CaZn (space group Cmcm) was studied in PBEsol, where its phonon-limited resistivity at 300 K along the best direction equals 12.08 μΩ cm, its ratio of the highest to the lowest resistivity by direction equals 2.67, its phonon-limited resistivity at 77 K by Ziman's formula equals 3.60 μΩ cm, its rise of the phonon-limited resistivity with temperature at 300 K equals 0.348 % per K, its Drude lifetime of the electrons at 300 K equals 10.7 fs and its plasma energy in PBEsol equals 4.96 eV. Within PBEsol, LiNi2Si (space group Fm-3m, #225) is found to have a phonon-limited resistivity at 300 K along the best direction of 6.03 μΩ cm, a ratio of the highest to the lowest resistivity by direction of 1.00, a phonon-limited resistivity at 77 K by Ziman's formula of 0.78 μΩ cm, a rise of the phonon-limited resistivity with temperature at 300 K of 0.385 % per K, a Drude lifetime of the electrons at 300 K of 16.7 fs and a plasma energy in PBEsol of 6.96 eV.